First-principles data

When Zn4Be2S2Te3Se in C2 is calculated with PET-MAD-S 1.6 (machine-learned potential), the transverse elastic wave velocity in the polycrystal is 2.633 km/s and the θ_D^el is 309.3 K.
When Ag8Mn in I4/mmm is calculated with SevenNet-l3i5 (machine-learned potential) (remark: not the ground state), the atomic volume is 17.8 Å3/atom.
We ran DFT (LDA) on Al3NP2 in Imm2 and found that its Voigt–Reuss–Hill shear modulus is 59.44 GPa, its Young's modulus (Voigt–Reuss–Hill average) is 152.0 GPa, its ν_H is 0.279, its hardness (Vickers, empirical estimate) is 8.975 GPa and its longitudinal wave velocity of the polycrystalline aggregate is 8.489 km/s.
When Ti2BiNaO6 in Pmm2 is calculated with vdW-DF (remark: doubtful), the hole effective mass (harmonic mean over directions) is 1.473 m_e.
We ran DFT-HSE06 on AuCuTlRbI4 in C2 (-1% uniaxial deformation along [100]) (remark: doubtful: the k-points may have missed a band edge, or a crossing of bands) and found that its calculated E_g is 3.76 eV.
When tetragonal Ni3Ta is calculated with WC, the mean density of states in a window of roughly ±0.2 eV centred on E_F is 0.376 states/eV per atom and the mean magnitude of the group velocity on the Fermi surface is 4.376 10⁵ m/s.
When rock-salt TiN in Fm-3m (+0.5% biaxial strain in the (001) plane) is calculated with PET-MAD-S 1.6 (machine-learned potential), the energy difference ΔE with respect to the unstrained lattice is 0.889 meV per atom and the mean in-plane stress (negative in compression) is 2.952 GPa.
We ran DFT-r2SCAN on Cs2O8IBr in I-4m2 (+1.5% equibiaxial strain in (001)) and found that its lowest zone-center optical phonon frequency (negative if imaginary) is -40.40 1/cm, its mean clamped-ion dielectric constant is 2.424, its orientationally averaged refractive index in the long-wavelength limit is 1.557 and its Δn (n_e − n_o) is -0.003.
We ran DFT-HSE06 on AlMoB4 in P6/mmm (remark: doubtful: it includes the strain energy of another functional's geometry) and found that its formation energy per atom is -0.18 eV/atom.
We ran DFT-PBEsol on TlLi3 in Fm-3m (-0.5% equibiaxial strain in (111)) and found that its lowest zone-center optical phonon frequency (negative if imaginary) is 187.8 1/cm.
When Zn3C in R-3m is calculated with DFT-PBEsol, the formation energy per atom is 0.76 eV/atom.
We ran DFT-PBEsol on Cd4S3Se in Cm (remark: doubtful) and found that its total (electronic + ionic) dielectric constant is 10.0.
We ran DFT-r2SCAN on AlInPBi in Pmm2 and found that its lowest zone-center optical phonon frequency (negative if imaginary) is 56.23 1/cm.
We ran DFT-PBEsol on HfCa6Se5S3 in Fmm2 and found that its longitudinal wave velocity of the polycrystalline aggregate is 4.788 km/s, its transverse elastic wave velocity in the polycrystal is 2.841 km/s and its θ_D^el is 319.4 K.
We ran DFT-PBEsol on AuLuO2 in P63/mmc and found that its hole effective mass (harmonic mean over directions) is 0.643 m_e, its Voigt–Reuss–Hill shear modulus is 31.36 GPa, its Young's modulus (Voigt–Reuss–Hill average) is 87.24 GPa, its single-crystal elastic constant C11 is 184.7 GPa and its single-crystal elastic constant C12 is 68.30 GPa.
We ran r2SCAN+D3(BJ)-ATM on ZnHOF in R3m (initial space group R3m) and found that its total (electronic + ionic) dielectric constant is 6.8.
We ran DFT-r2SCAN on Au4Pd6LaBa in Immm and found that its atomic volume is 20.0 Å3/atom.
When NbKS2 in P63/mmc is calculated with DFT (LDA) (remark: doubtful: it includes the strain energy of another functional's geometry), the formation energy per atom is -1.41 eV/atom.
When Mo2ZnCaO8 in I-4 is calculated with SG4, the mean clamped-ion dielectric constant is 4.755, the orientationally averaged refractive index in the long-wavelength limit is 2.180 and the Δn (n_e − n_o) is -0.021.
When SnSi7 in R3 (+4.5% equibiaxial strain in (0001)) is calculated with optPBE-vdW, the atomic volume is 21.4 Å3/atom.
We ran PET-OMat-S (machine-learned potential) on AlW2 in I4/mcm and found that its lowest zone-center optical phonon frequency (negative if imaginary) is 85.31 1/cm.
When Mo3WZr2 in R-3m is calculated with PET-OMat-S (machine-learned potential), the B_0 is 187 GPa.
We ran DFT-HSE06 on Pd2Ta in Immm (+1.2% equibiaxial strain in (001)) (remark: doubtful: the average over energy may be far from the value at the Fermi level itself, and can even change the other way) and found that its mean density of states in a window of roughly ±0.2 eV centred on E_F is 0.453 states/eV per atom.
We ran HISS on V2NbTaO10 in Amm2 and found that its atomic volume is 15.1 Å3/atom.